First-principles data

BaSrZr$_2$O$_6$ (space group P4/mmm, No. 123) was studied in DFT-PBEsol (remark: doubtful), where its hole effective mass m$_h$* harmonically averaged over directions equals 1.214 mₑ.
Within r2SCAN+rVV10, InGa$_3$Se$_3$S (space group P3m1, No. 156) is found to have a lowest Γ-point phonon frequency excluding acoustic modes (imaginary reported as negative) of 19.03 cm-1.
ordered Cd$_{0.75}$Hg$_{0.25}$O (space group Pm$\bar{3}$m, No. 221) was studied in revPBE, where its formation energy equals -0.80 eV/atom.
InGa3P4 (space group R3m) was studied in MS2, where its calculated minimum direct energy gap equals 1.521 eV.
Within DFT-PBE, SrPbRu$_2$O$_6$ (space group I$\bar{4}$2m, No. 121) (+0.5% (001) biaxial strain) is found to have a total magnetic moment per atom of 0.36 Bohr magnetons per atom.
Within DFT-r2SCAN, Ge$_2$Ga$_2$Te$_5$ (space group P$\bar{3}$m1, No. 164) (remark: doubtful: it includes the strain energy of another functional's geometry) is found to have a formation energy of -0.10 eV/atom.
SnZn$_3$O$_4$ (space group P3m1, No. 156) was studied in MACE-MPA-0 (machine-learned potential), where its atomic volume equals 13.8 Å³/atom.
Within DFT-r2SCAN, Mg$_2$AsH (space group P4/mmm, No. 123) (remark: without LO-TO splitting) is found to have a top zone-centre optical mode of 883 cm-1.
calcite-type aluminium orthoborate (+3% (0001) biaxial strain) was studied in DFT-r2SCAN, where its calculated band-gap energy equals 6.66 eV.
In$_4$NP$_3$ (space group R3m, No. 160) (uniaxial strain ε = -3% along [1$\bar{1}$00]) was studied in DFT-PBE, where its calculated band-gap energy equals 0.00 eV.
Within DFT (LDA), In$_2$GaP$_2$As (space group P3m1, No. 156) is found to have a Hill-averaged shear modulus G$_H$ of 36.76 GPa, a Young's modulus (Voigt–Reuss–Hill average) of 94.05 GPa, an elastic tensor component C$_{11}$ of 126.0 GPa, an elastic tensor component C$_{12}$ of 46.01 GPa and an elastic tensor component C$_{13}$ of 39.03 GPa.
PbSi$_2$C$_2$Sn (space group Imm2, No. 44) was studied in DFT-r2SCAN, where its electronic DOS in a window of about ±0.2 eV centered on the Fermi energy equals 0.175 states/eV per atom.
Within PBE+U, KMnV2O7 (space group P2/c) is found to have a formation energy of -2.28 eV/atom.
Within DFT (LDA), cotunnite-type barium dibromide (under 2 GPa) is found to have a calculated band-gap energy of 3.85 eV.
sodium potassium niobate (space group R3m, No. 160) (+1.2% shear, axes [0001] and [1$\bar{1}$00]) was studied in DFT-r2SCAN, where its calculated band-gap energy equals 2.83 eV.
CuAlI3Br (space group Cm) (at 1.5 GPa) was studied in PBE+D3(BJ), where its dilatation ΔV/V equals -6.301 %.
GeTi$_3$O$_8$ (space group P312, No. 149) was studied in rigid-ion Morse (force field) (remark: doubtful), where its lowest Γ-point phonon frequency excluding acoustic modes (imaginary reported as negative) equals 12.38 cm-1.
Within DFT (LDA), zinc silicon nitride (space group R3m, No. 160) is found to have a mass per unit volume of 4.932 g/cm³, a mean NN distance of 1.769 Å, a lattice parameter along the a axis of 3.039 Å, a lattice constant c of 15.34 Å and an average Si-site bond length (4 nearest neighbors) of 1.810 Å.
Within WC, ordered PtS₀.₂₅Se₀.₂₅Te₁.₅ (space group Pm) is found to have an electronic DOS in a window of about ±0.4 eV centered on the Fermi energy of 0.390 states/eV per atom.
CsRbHfCl$_6$ (space group F$\bar{4}$3m, No. 216) was studied in SevenNet-l3i5 (machine-learned potential), where its bulk modulus B equals 10 GPa.
Within DFT-PBEsol, Li$_2$BiSbO$_6$ (space group R3, No. 146) (+1.6% (0001) biaxial strain) is found to have a calculated minimum direct energy gap of 1.705 eV.
Cd$_2$Sc$_2$InGaO$_8$ (space group C2/m, No. 12) was studied in DFT-PBE, where its conduction-band effective mass equals 0.25 mₑ.
An ultrathin sheet of lead(II) selenide was studied in DFT (LDA), where its ionization energy equals 4.52 eV.
Within DFT-PBE, CdRh2O4 (space group Fd-3m) (on the lattice of ZnRh2O4) is found to have a hole effective mass m$_h$* harmonically averaged over directions of 2.300 mₑ.